Computed values

| formula | symmetry | method | remark | mixing enthalpy with respect to P4/mbm Ta₂MoGa₂ and P4/mbm Ta₂MoZn₂ [meV per atom] |
|---|---|---|---|---|
| Ta4Mo2ZnGa3 | Amm2 | BLYP | doubtful: it includes the strain energy of another functional's geometry | -23.24 |
| Ta2MoZnGa | Pmc21 | BLYP | doubtful: it includes the strain energy of another functional's geometry | -29.84 |